Calculated properties

[r²SCANh] spinel mercury chromium selenide: TD = 249 K [experimental value: Debye temperature = 540 K (spinel, high temperature range)]